Calculated properties

G0W0@ωB97X-D3(BJ)//ωB97X-D3(BJ) run on gaseous SbCl2(SMe), name: dichloro(methanethiolato)antimony (remark: not checked against measurements) finished: negative of the energy of occupied level 8 relative to vacuum, counted from the highest, degenerate levels grouped = 15.3 eV, negative of the energy of occupied level 9 relative to vacuum, counted from the highest, degenerate levels grouped = 17.7 eV, negative of the energy of occupied level 10 relative to vacuum, counted from the highest, degenerate levels grouped = 21.0 eV, negative of the energy of occupied level 11 relative to vacuum, counted from the highest, degenerate levels grouped = 24.4 eV, negative of the energy of occupied level 12 relative to vacuum, counted from the highest, degenerate levels grouped = 24.7 eV, negative of the energy of occupied level 13 relative to vacuum, counted from the highest, degenerate levels grouped = 25.5 eV
G0W0@ωB97X-D3(BJ)//ωB97X-D3(BJ) run on gaseous GaFI2, name: fluorodiiodogallium (remark: not checked against measurements) finished: negative of the energy of occupied level 8 relative to vacuum, counted from the highest, degenerate levels grouped = 21.5 eV, negative of the energy of occupied level 9 relative to vacuum, counted from the highest, degenerate levels grouped = 22.0 eV, negative of the energy of occupied level 10 relative to vacuum, counted from the highest, degenerate levels grouped = 28.0 eV, negative of the energy of occupied level 11 relative to vacuum, counted from the highest, degenerate levels grouped = 35.7 eV
G0W0@ωB97X-D3(BJ)//ωB97X-D3(BJ) run on gaseous OBr2, name: oxygen dibromide (remark: not checked against measurements) finished: negative of the energy of occupied level 8 relative to vacuum, counted from the highest, degenerate levels grouped = 23.6 eV, negative of the energy of occupied level 9 relative to vacuum, counted from the highest, degenerate levels grouped = 25.6 eV, negative of the energy of occupied level 10 relative to vacuum, counted from the highest, degenerate levels grouped = 32.2 eV
G0W0@ωB97X-D3(BJ)//ωB97X-D3(BJ) run on gaseous MeCH=NH, name: ethanimine (remark: not checked against measurements) finished: negative of the energy of occupied level 8 relative to vacuum, counted from the highest, degenerate levels grouped = 23.9 eV, negative of the energy of occupied level 9 relative to vacuum, counted from the highest, degenerate levels grouped = 28.5 eV
G0W0@ωB97X-D3(BJ)//ωB97X-D3(BJ) run on gaseous AlMeI2, name: diiodo(methyl)aluminium (remark: not checked against measurements) finished: negative of the energy of occupied level 8 relative to vacuum, counted from the highest, degenerate levels grouped = 14.5 eV, negative of the energy of occupied level 9 relative to vacuum, counted from the highest, degenerate levels grouped = 21.0 eV, negative of the energy of occupied level 10 relative to vacuum, counted from the highest, degenerate levels grouped = 21.8 eV, negative of the energy of occupied level 11 relative to vacuum, counted from the highest, degenerate levels grouped = 22.0 eV
G0W0@ωB97X-D3(BJ)//ωB97X-D3(BJ) run on gaseous GaH2Ph, name: dihydrido(phenyl)gallium (remark: not checked against measurements) finished: negative of the energy of occupied level 8 relative to vacuum, counted from the highest, degenerate levels grouped = 15.0 eV, negative of the energy of occupied level 9 relative to vacuum, counted from the highest, degenerate levels grouped = 15.0 eV, negative of the energy of occupied level 10 relative to vacuum, counted from the highest, degenerate levels grouped = 15.6 eV, negative of the energy of occupied level 11 relative to vacuum, counted from the highest, degenerate levels grouped = 17.3 eV, negative of the energy of occupied level 12 relative to vacuum, counted from the highest, degenerate levels grouped = 19.5 eV, negative of the energy of occupied level 13 relative to vacuum, counted from the highest, degenerate levels grouped = 23.3 eV
G0W0@ωB97X-D3(BJ)//ωB97X-D3(BJ) run on gaseous TeH(NiPr2), name: (diisopropylamido)hydridotellurium (remark: not checked against measurements) finished: negative of the energy of occupied level 8 relative to vacuum, counted from the highest, degenerate levels grouped = 12.7 eV, negative of the energy of occupied level 9 relative to vacuum, counted from the highest, degenerate levels grouped = 13.6 eV, negative of the energy of occupied level 10 relative to vacuum, counted from the highest, degenerate levels grouped = 13.8 eV, negative of the energy of occupied level 11 relative to vacuum, counted from the highest, degenerate levels grouped = 13.9 eV, negative of the energy of occupied level 12 relative to vacuum, counted from the highest, degenerate levels grouped = 14.3 eV, negative of the energy of occupied level 13 relative to vacuum, counted from the highest, degenerate levels grouped = 14.9 eV
G0W0@ωB97X-D3(BJ)//ωB97X-D3(BJ) run on gaseous GaH2(OMe), name: dihydrido(methoxo)gallium (remark: not checked against measurements) finished: negative of the energy of occupied level 8 relative to vacuum, counted from the highest, degenerate levels grouped = 26.6 eV, negative of the energy of occupied level 9 relative to vacuum, counted from the highest, degenerate levels grouped = 30.4 eV
G0W0@ωB97X-D3(BJ)//ωB97X-D3(BJ) run on gaseous SnF4(PH3), name: tetrafluoro(phosphine)tin (remark: not checked against measurements) finished: negative of the energy of occupied level 8 relative to vacuum, counted from the highest, degenerate levels grouped = 35.6 eV, negative of the energy of occupied level 9 relative to vacuum, counted from the highest, degenerate levels grouped = 36.2 eV
G0W0@ωB97X-D3(BJ)//ωB97X-D3(BJ) run on gaseous In(acac)3, name: tris(acetylacetonato)indium (remark: not checked against measurements) finished: negative of the energy of occupied level 8 relative to vacuum, counted from the highest, degenerate levels grouped = 13.4 eV, negative of the energy of occupied level 9 relative to vacuum, counted from the highest, degenerate levels grouped = 13.5 eV, negative of the energy of occupied level 10 relative to vacuum, counted from the highest, degenerate levels grouped = 14.1 eV, negative of the energy of occupied level 11 relative to vacuum, counted from the highest, degenerate levels grouped = 14.2 eV, negative of the energy of occupied level 12 relative to vacuum, counted from the highest, degenerate levels grouped = 14.3 eV, negative of the energy of occupied level 13 relative to vacuum, counted from the highest, degenerate levels grouped = 14.5 eV
G0W0@ωB97X-D3(BJ)//ωB97X-D3(BJ) run on gaseous Sn(OAc)2, name: bis(acetato)tin (remark: not checked against measurements) finished: negative of the energy of occupied level 8 relative to vacuum, counted from the highest, degenerate levels grouped = 16.1 eV, negative of the energy of occupied level 9 relative to vacuum, counted from the highest, degenerate levels grouped = 16.2 eV, negative of the energy of occupied level 10 relative to vacuum, counted from the highest, degenerate levels grouped = 16.5 eV, negative of the energy of occupied level 11 relative to vacuum, counted from the highest, degenerate levels grouped = 16.7 eV, negative of the energy of occupied level 12 relative to vacuum, counted from the highest, degenerate levels grouped = 18.4 eV, negative of the energy of occupied level 13 relative to vacuum, counted from the highest, degenerate levels grouped = 19.0 eV